{"compound": "HfC", "space_group": "Fm-3m", "system": "Al on C's site, rich limits set by the pure elements or spontaneous vacancies, ignoring other compounds", "method": "r²SCAN", "remark": "not checked against measurements", "solution energy (Hf-rich, Al from bulk Al) [eV]": 3.89, "solution energy (C-rich, Al from bulk Al) [eV]": 5.34}
{"compound": "dissociation step *SiHN(CH3)2 → *N(CH3)2 + *SiH on the (0001) facet of Ti5Si3 terminated by both Si and Ti", "method": "harmonic transition-state theory on rev-vdW-DF2", "remark": "this method missed its lab check on barriers; the program warned about an electronic state", "log10 of the forward rate constant in s⁻¹ (200 °C)": 3.5, "log10 of the forward rate constant in s⁻¹ (300 °C)": 5.3, "log10 of the forward rate constant in s⁻¹ (400 °C)": 6.6, "log10 of the backward rate constant in s⁻¹ (300 °C, per site at unit coverages)": 4.2}
{"compound": "ZrO2, polar orthorhombic phase (Pca21)", "system": "coherent (nucleation-free) switching with polar-spacer role reversal, (011) film, +3% biaxial strain", "method": "r2SCAN+rVV10", "volume per cation site (at the transition state) [Å³]": 35.26, "theoretical band gap (at the transition state) [eV]": 4.69}
{"compound": "rearranged form of bare monoclinic HfO2(001), then modified (added HCl: 2.8 per nm²)", "system": "recoil ejection of HfCl from the surface, recoil: 17.85 eV to whole HfCl, direction: outward normal, Hf-O bonds to surface: 5, depth of group's Hf below highest atom: 2.05 Å, cell: 1.06 nm², temperature: 0 K, one trajectory", "method": "r2SCAN molecular dynamics", "gain in potential energy (at 13.3 fs) [eV]": 1.25, "gain in potential energy (at 26.8 fs) [eV]": 2.41, "gain in potential energy (at 41.8 fs) [eV]": 4.06, "gain in potential energy (at 56.8 fs) [eV]": 6.02, "gain in potential energy (at 74.8 fs) [eV]": 7.90, "gain in potential energy (at 95.8 fs) [eV]": 9.58}
{"compound": "Al segregated to the coincidence interface between Ru(0001) and N-terminated TaN(0001) in the WC structure", "system": "1.01 nm² of interface per solute atom, surface cell ratio 16:13, relative rotation 13.9°, residual TaN strain 2.2% / 2.2%", "method": "r²SCAN", "remark": "this method missed its lab check; an idealized interface, with no sites tried inside the TaN; the fracture surfaces are metastable", "Rice-Wang change in the work of separation per solute atom (negative if embrittling) (solute on the TaN fracture surface) [eV]": -0.29, "change in the work of separation per area (solute on the TaN fracture surface) [J/m²]": -0.05}
{"compound": "bulk SnO2 (P42/mnm) in which Se substitutes for 4.17 mol% of the Sn (dopant density 1.1×10²¹ cm⁻³)", "system": "neutral dopants in a periodic supercell, undoped r2SCAN lattice parameters, without SOC", "method": "HSE06 on r2SCAN geometries", "remark": "not checked against measurements", "theoretical mean energy of the impurity band in the gap (above the valence band edge) [eV]": 0.92, "theoretical bottom of the impurity band in the gap (above the valence band edge) [eV]": 0.70, "theoretical top of the impurity band in the gap (above the valence band edge) [eV]": 0.98, "filling of the impurity band in the gap [%]": 100, "share on Se of the impurity band in the gap [%]": 19, "share on Se's neighbors of the impurity band in the gap [%]": 57}
{"compound": "anatase TiO2(101) covered with 10.3 F per nm²", "system": "reaction Ti* + 4 F* + 3 HNMe2(g) → Ti vacancy + TiF(NMe2)3(g) + 3 HF(g) at a top Ti atom (originally bonded to 4 O and 2 F), 1.16 nm² slab cell", "method": "ωB97M-V//r2SCAN+rVV10", "remark": "r2SCAN+rVV10 missed its lab check on which materials etch", "overall reaction energy per atom removed [eV]": 6.43}
{"compound": "thermal ALD of Ru on Ru(0001) from RuH2(PF3)4, then CH3CH(CH3)OH", "system": "doses: 10 Pa for 2 s then 100 Pa for 10 s, with 5 s purges", "method": "a mean-field microkinetic model on r2SCAN+rVV10//rev-vdW-DF2 (worse than guessing on published processes)", "remark": "this model missed its lab check; no growth of Ru, with solid Ru2P favoured; that may be false, as this functional puts deposition too far uphill; the precursor alone deposits more if its residues can form a compound", "net Ru growth per cycle (400 °C) [atoms/nm²]": 0.00}
{"compound": "SiH2I2* → SiH2I* + I* elementary reaction on Si-terminated PtSi ((011) facet, axes b < a < c) with an Si precoverage of 15.8 per nm²", "system": "slab cell with a surface area of 1.58 nm²", "method": "harmonic transition-state theory on rev-vdW-DF2", "remark": "this method missed its lab check on clean surfaces' barriers; the search may have missed a lower arrangement of the layer", "log10 of the forward rate constant in s⁻¹ (200 °C)": 9.8, "log10 of the forward rate constant in s⁻¹ (300 °C)": 10.2, "log10 of the forward rate constant in s⁻¹ (400 °C)": 10.5, "log10 of the reaction probability per collision from the gas (300 °C)": -1.5}
{"compound": "the reaction SiH4* + I* → SiH3* + HI* on Si-terminated Mo5Si3(110)", "method": "optB88-vdW//rev-vdW-DF2", "remark": "not checked against measurements", "reaction energy (each species adsorbed separately) [eV]": 1.27}
{"compound": "freestanding (011)-oriented Hf0.5Zr0.5O2 thin film 8 cation layers thick, cut from the ferroelectric orthorhombic Pca2_1 phase", "system": "P ∥ c, alternating Hf/Zr planes, ε_biaxial = -3%, clean", "method": "r2SCAN+rVV10", "remark": "the same calculation in HSE06 missed its lab check; it may have no barrier to the lower form; only metastable; the k-mesh can miss a band edge", "ionisation energy (from the bulk band edge, polarization's positive face) [eV]": 6.52, "ionisation energy (from the bulk band edge, polarization's negative face) [eV]": 7.97}
{"compound": "clean GaAs(110)", "system": "B atom (bonded to 3 Cl, and to As of the surface) of intact adsorbed BCl3, areal coverage of 0.74 per square nanometer", "method": "r2SCAN ΔSCF on r2SCAN+rVV10 geometries", "remark": "not checked against measurements", "core-level B 1s binding-energy shift (relative to B bonded to 3 Cl in gaseous BCl3) [eV]": -2.99, "initial-state part of the B 1s shift (relative to B bonded to 3 Cl in gaseous BCl3) [eV]": -0.40, "final-state (screening) part of the B 1s shift (relative to B bonded to 3 Cl in gaseous BCl3) [eV]": -2.59}